Simulation summary

## yttrium copper silicide (YCuSi) (No. 187)
OFR2 results
remark: doubtful: it relaxed to a cell whose proportions differ from the given one's by over 8%
density of states within about 0.2 eV of the Fermi level: 0.570 states/eV per atom
mean Fermi velocity: 4.297 10⁵ m/s